r2SCAN predicts that SrPtF6 (R-3m) has a V/N of 13.3 Å³ per atom.